Computed values

Compound  Symmetry  Theory  Result
Cs4GeS4  P42/nmc  r2SCAN+rVV10  computed band-gap energy 2.91 eV
Mn3Pd2Te8  C2/m  r2SCAN+rVV10  density of states at the Fermi energy 0.50 per eV per atom
Ba2MgIn2  C2/m  DFT (r2SCAN)  density of states at the Fermi energy 0.69 per eV per atom
BaPd2Si  Pnma  DFT (r2SCAN)  width of the photon-energy range with hyperbolic dispersion 0.00 eV; mean ε2 over 800–2500 nm (interband only, no Drude term) 23
GaCrNbO6  P42nm  r2SCAN+U shifted to the HSE06 gap  RI at 589 nm (polarization ⊥ c) 2.82; refractive index n in the crystallographic c direction at λ = 589 nm 2.87
BaPd2PtIn4  R-3m  DFT (r2SCAN)  color coordinate L* 78; a* value 7; CIELAB b* 18; CIELAB chroma 19
BaFeIrAs2  I-4m2  DFT (r2SCAN)  Ba 5d partial density of states at the Fermi level per eV per Ba atom 0.42; Fe 3d partial density of states at the Fermi level per eV per Fe atom 1.03; Ir 5d partial density of states at the Fermi level per eV per Ir atom 0.83; As 4s partial density of states at the Fermi level per eV per As atom 0.023; As 4p partial density of states at the Fermi level per eV per As atom 0.32
Ge13Sb13Te32  P1  r2SCAN+rVV10  atomic volume 31.1 Å³ per atom
orthopyroxene-type CoSiO3  -  hybrid DFT (HSE06)  computed band-gap energy 4.28 eV
PrCuSn2  Cmcm  DFT (r2SCAN)  width of the photon-energy range with hyperbolic dispersion 0.00 eV; mean ε2 over 800–2500 nm (interband only, no Drude term) 43
TaNi2Te2S  P21/m  r2SCAN+rVV10  Re(ε) at 633 nm 9.1; ε2 at 633 nm 13
Ca2RhCuIn  Imm2  DFT (r2SCAN)  reflectivity (450 nm) 51 %; reflectivity (550 nm) 55 %; reflectivity (633 nm) 55 %; reflectivity (650 nm) 54 %